## Sm(NH2SO3)3·H2O [P-1, No. 2]
r²SCAN+rVV10 results
effective mass of electrons at an angle of 5° to the crystallographic a axis: 1.6 m₀
electron m* at 6° relative to the c axis: 2.8 m₀
conduction-band effective mass 5° off the ac-plane normal: 4.0 m₀

## Cl6 Cs1 Na1 Te1 [P312, No. 149]
r²SCAN+rVV10 results
in-plane (ab) electron effective mass: 3.3 m₀
electron effective mass along [001]: 2.0 m₀

## C13H9BrF3N [P21/m]
r²SCAN+rVV10 results
electron effective mass at 8° from c*: 1.6 m₀
effective mass of electrons along the crystallographic b axis: 3.9 m₀
effective mass of electrons at an angle of 8° to the crystallographic a axis: 9.3 m₀

## Cd4 Se1 Te3 [R3m, No. 160]
r²SCAN+rVV10 results
in-plane (ab) electron effective mass: 0.11 m₀
electron effective mass along [001]: 0.11 m₀